Computed values

Crystal	Symmetry	Theory	Result	experiment
Cu₃FS₃Te	R3m, no. 160	r2SCAN shifted to the HSE06 gap	long-wavelength index of refraction 2.89; high-frequency dielectric constant 8.35; n at 589 nm 3.84; long-wavelength birefringence 0.456; optical anisotropy Δn (589 nm) 1.355; E_onset (direct absorption, α = 1/μm) 1.86 eV	-
CsYGeBr6	P312	r2SCAN+rVV10 shifted to the HSE06 gap	long-wavelength index of refraction 1.87; high-frequency dielectric constant 3.50; n at 589 nm 1.94; long-wavelength birefringence 0.036; optical anisotropy Δn (589 nm) 0.049; Abbe number 18	-
Au(BF4)F	P4/n	r2SCAN shifted to the HSE06 gap	long-wavelength index of refraction 1.93; high-frequency dielectric constant 3.73; n at 589 nm 2.38; long-wavelength birefringence 1.018; optical anisotropy Δn (589 nm) 1.910; E_onset (direct absorption, α = 1/μm) 2.66 eV	-
AsCl₃F₆S	P2₁2₁2₁, no. 19	r2SCAN+rVV10 shifted to the HSE06 gap	long-wavelength index of refraction 1.67; high-frequency dielectric constant 2.77; n at 589 nm 1.69; long-wavelength birefringence 0.110; optical anisotropy Δn (589 nm) 0.122; Abbe number 34	-
LiInSi2O6	C2/c	r2SCAN shifted to the HSE06 gap	long-wavelength index of refraction 1.67; high-frequency dielectric constant 2.78; n at 589 nm 1.68; long-wavelength birefringence 0.020; optical anisotropy Δn (589 nm) 0.021; Abbe number 65	-
TiFeIrGa	F-43m	r2SCAN shifted to the HSE06 gap	long-wavelength index of refraction 5.21; high-frequency dielectric constant 27.2; n at 589 nm 5.69; E_onset (direct absorption, α = 1/μm) 0.93 eV; computed blueshift of the absorption onset from the bandgap 0.05 eV; E_onset (direct absorption, α = 10/μm) 1.22 eV	-
Cl₂Fe₂MgMo₂O₈	C2/m, no. 12	r2SCAN+U shifted to the HSE06 gap	long-wavelength index of refraction 1.95; high-frequency dielectric constant 3.80; n at 589 nm 2.02; long-wavelength birefringence 0.074; optical anisotropy Δn (589 nm) 0.098; Abbe number 15	-
C2H4K2N8O2	P21/c	r2SCAN+rVV10 shifted to the HSE06 gap	long-wavelength index of refraction 1.67; high-frequency dielectric constant 2.80; n at 589 nm 1.70; long-wavelength birefringence 0.202; optical anisotropy Δn (589 nm) 0.220; Abbe number 36	-
LiBaPuS3	Cmcm	r2SCAN shifted to the HSE06 gap	long-wavelength index of refraction 2.28; high-frequency dielectric constant 5.19; n at 589 nm 2.49; long-wavelength birefringence 0.183; optical anisotropy Δn (589 nm) 0.455; E_onset (direct absorption, α = 1/μm) 2.15 eV	-
PuO2	Fm-3m	r2SCAN shifted to the HSE06 gap	long-wavelength index of refraction 2.32; high-frequency dielectric constant 5.38; n at 589 nm 2.42; Abbe number 15; E_onset (direct absorption, α = 1/μm) 3.35 eV; computed blueshift of the absorption onset from the bandgap 0.34 eV	refractive index = 2.4 (cubic, at 589 nm)
Mg2B2O5	P21/c	r2SCAN shifted to the HSE06 gap	long-wavelength index of refraction 1.62; high-frequency dielectric constant 2.61; n at 589 nm 1.63; long-wavelength birefringence 0.061; optical anisotropy Δn (589 nm) 0.063; Abbe number 80	refractive index = 1.639 (suanite, at 589 nm, biaxial crystal)
C14H22CoN4O10	P-1	r2SCAN+rVV10 shifted to the HSE06 gap	long-wavelength index of refraction 1.63; high-frequency dielectric constant 2.64; n at 589 nm 1.64; long-wavelength birefringence 0.220; optical anisotropy Δn (589 nm) 0.233; Abbe number 50	-
Cs₂EuF₆K	P1̄, no. 2	r2SCAN shifted to the HSE06 gap	long-wavelength index of refraction 1.42; high-frequency dielectric constant 2.02; n at 589 nm 1.43; long-wavelength birefringence 0.002; optical anisotropy Δn (589 nm) 0.003; Abbe number 120	-
Ba₂HO₆Re	Cm, no. 8	r2SCAN shifted to the HSE06 gap	long-wavelength index of refraction 2.04; high-frequency dielectric constant 4.18; n at 589 nm 2.11; long-wavelength birefringence 0.169; optical anisotropy Δn (589 nm) 0.200; Abbe number 22	-
Fe₄MgO₁₆P₄	P1̄, no. 2	r2SCAN+U shifted to the HSE06 gap	long-wavelength index of refraction 1.66; high-frequency dielectric constant 2.76; n at 589 nm 1.70; long-wavelength birefringence 0.044; optical anisotropy Δn (589 nm) 0.065; E_onset (direct absorption, α = 1/μm) 2.64 eV	-
CsCu3S2	P-3m1	r2SCAN+rVV10 shifted to the HSE06 gap	long-wavelength index of refraction 2.20; high-frequency dielectric constant 4.86; n at 589 nm 2.40; long-wavelength birefringence 0.261; optical anisotropy Δn (589 nm) 0.435; Abbe number 6.1	-